Computed values

InGaZnO4 (amorphous, low density, 5.24 g/cm³), Ga atom (bonded to 4 O at 1.81 to 1.87 Å) (the lower in coupling of 2 such), defect-free, quenched sample 5 by LAK on r²SCAN geometries (remark: such values missed their lab check; a learned potential made the glass) => C_Q(⁷¹Ga) -5.6 MHz
amorphous Ga-Zn oxide (Ga:Zn = 5:1), Ga atom (with a share of the trapped electrons; neighbours O at 1.89, 1.98 and 2.05 Å; nearest metal Ga at 2.48 Å; 1.66 Å from the defect) at an O vacancy holding one H (charge -1; as H on metal; the missing O was bonded to 3 Ga; nearest metals Ga at 1.5 Å, Ga at 1.7 Å, Ga at 2.1 Å, Ga at 3.2 Å and Ga at 3.4 Å) by r²SCAN (remark: such values missed their lab check; a learned potential made the glass; metals trap two of the electrons, and in HSE06 such forms are almost never as stable as charge +1) => C_Q(⁷¹Ga) -37.1 MHz, electric field gradient asymmetry parameter 0.38
a-InGaZnO (In:Ga:Zn = 1:4:1), Ga atom (bonded to 5 O; 3.14 Å from the defect) at an O vacancy holding two H (charge 0; as two H on metals; the missing O was bonded to 3 Ga; nearest metals Ga at 1.8 Å, Ga at 2.0 Å, Ga at 2.4 Å, Ga at 2.8 Å and Zn at 3.2 Å) by HSE06 on r²SCAN geometries (remark: such values missed their lab check; a learned potential made the glass) => C_Q(⁷¹Ga) 5.6 MHz
a-InGaZnO (In:Ga:Zn = 1:3:2), Ga atom (bonded to 4 O; 3.63 Å from the defect) at an O vacancy holding two H (charge 0; as two H on metals; the missing O was bonded to 1 Ga and 3 Zn; nearest metals Ga at 1.8 Å, Zn at 2.0 Å, Zn at 2.2 Å, Zn at 2.2 Å and Ga at 3.0 Å) by HSE06 on r²SCAN geometries (remark: such values missed their lab check; a learned potential made the glass) => C_Q(⁷¹Ga) -19.6 MHz
amorphous ternary oxide containing gallium and zinc in a mole ratio of 1 to 2, Ga atom (bonded to 4 O; 3.76 Å from the defect) at an O vacancy (charge +2; the missing O was bonded to 1 Ga and 2 Zn; nearest metals Zn at 2.1 Å, Ga at 2.5 Å, Zn at 2.5 Å, Ga at 2.6 Å and Ga at 3.7 Å) by r²SCAN (remark: such values missed their lab check; a learned potential made the glass) => C_Q(⁷¹Ga) 8.8 MHz, electric field gradient asymmetry parameter 0.78
a-InGaZnO (In:Ga:Zn = 2:2:1), Ga atom (bonded to 5 O; to 4 O without the defect; 2.50 Å from the defect) at interstitial H (charge -1; as a hydroxyl; nearest metals Zn at 2.5 Å, Ga at 2.5 Å, In at 2.8 Å, Zn at 2.8 Å and In at 3.0 Å) by HSE06 on r²SCAN geometries (remark: such values missed their lab check; a learned potential made the glass; metals trap two of the electrons, and in HSE06 such forms are almost never as stable as charge +1; the sign means little, as η is near 1) => C_Q(⁷¹Ga) 11.5 MHz
amorphous Ga2O3, Ga atom (bonded to 4 O; to 5 O without the defect; 2.36 Å from the defect) at an O vacancy (charge +2; the missing O was bonded to 4 Ga; nearest metals Ga at 2.1 Å, Ga at 2.2 Å, Ga at 2.3 Å, Ga at 2.4 Å and Ga at 3.3 Å) by HSE06 on r²SCAN geometries (remark: such values missed their lab check; a learned potential made the glass) => C_Q(⁷¹Ga) 18.6 MHz
a-InGaZnO (In:Ga:Zn = 1:2:1), Ga atom (bonded to 4 O; 2.42 Å from the defect) at interstitial H (charge +1; as a hydroxyl; nearest metals Ga at 2.4 Å, Ga at 2.4 Å, Ga at 2.7 Å, Ga at 2.8 Å and Ga at 3.2 Å) by LAK on r²SCAN geometries (remark: such values missed their lab check; a learned potential made the glass; includes a lasting rearrangement of the glass) => C_Q(⁷¹Ga) 20.1 MHz
a-InGaZnO (In:Ga:Zn = 2:3:1), Ga atom (bonded to 4 O at 1.83 to 1.85 Å), defect-free, quenched sample 2 by r²SCAN (remark: such values missed their lab check; a learned potential made the glass) => C_Q(⁷¹Ga) -7.4 MHz, electric field gradient asymmetry parameter 0.73
amorphous ternary oxide containing gallium and zinc in a mole ratio of 2 to 1, Ga atom (bonded to 5 O; to 4 O without the defect; 2.51 Å from the defect) at interstitial H (charge -1; as a hydroxyl; nearest metals Ga at 2.4 Å, Ga at 2.4 Å, Ga at 2.5 Å, Ga at 2.5 Å and Ga at 2.6 Å) by r²SCAN (remark: such values missed their lab check; a learned potential made the glass; metals trap two of the electrons, and in HSE06 such forms are almost never as stable as charge +1) => C_Q(⁷¹Ga) 27.2 MHz, electric field gradient asymmetry parameter 0.59
amorphous In-Ga oxide (In:Ga = 1:1), Ga atom (neighbours O at 1.85, 1.91, 1.93, 1.95 and 1.96 Å; nearest metal Ga at 2.94 Å; 2.54 Å from the defect) at interstitial H (charge +1; as a hydroxyl; nearest metals Ga at 2.5 Å, Ga at 2.6 Å, In at 2.7 Å, In at 3.0 Å and In at 3.0 Å) by LAK on r²SCAN geometries (remark: such values missed their lab check; a learned potential made the glass) => C_Q(⁷¹Ga) 7.1 MHz, electric field gradient asymmetry parameter 0.89
a-InGaZnO (In:Ga:Zn = 2:1:1), Ga atom (bonded to 4 O at 1.83 to 1.89 Å) (the highest in coupling of 3 such), defect-free, quenched sample 6 by LAK on r²SCAN geometries (remark: such values missed their lab check; a learned potential made the glass) => C_Q(⁷¹Ga) 19.0 MHz
a-InGaZnO (In:Ga:Zn = 3:1:2), Ga atom (bonded to 4 O; 3.51 Å from the defect) at an O vacancy (charge +2; the missing O was bonded to 1 In and 3 Zn; nearest metals Zn at 2.2 Å, In at 2.3 Å, Zn at 2.5 Å, Zn at 2.5 Å and Zn at 3.4 Å) by r²SCAN (remark: such values missed their lab check; a learned potential made the glass) => C_Q(⁷¹Ga) 12.5 MHz, electric field gradient asymmetry parameter 0.79
amorphous ternary oxide containing indium and gallium in a mole ratio of 1 to 5, Ga atom (bonded to 4 O; 3.12 Å from the defect) at interstitial H (charge -1; as a hydroxyl; nearest metals Ga at 2.5 Å, Ga at 2.5 Å, Ga at 2.7 Å, Ga at 3.0 Å and Ga at 3.1 Å) by r²SCAN (remark: such values missed their lab check; a learned potential made the glass; metals trap two of the electrons, and in HSE06 such forms are almost never as stable as charge +1; includes a lasting rearrangement of the glass) => C_Q(⁷¹Ga) 12.1 MHz, electric field gradient asymmetry parameter 0.77
amorphous ternary oxide containing indium and gallium in a mole ratio of 3 to 1, Ga atom (bonded to 4 O at 1.83 to 1.86 Å), defect-free, quenched sample 3 by HSE06 on r²SCAN geometries (remark: such values missed their lab check; a learned potential made the glass) => C_Q(⁷¹Ga) -14.5 MHz